crystal  symmetry  case  theory  calculated Eg^dir [eV]
Ba3OS2  #164  -  LAK  2.717
Zn2Cd3MgSe6  #156  +1.6% biaxial strain parallel to (11-20)  SCAN  1.090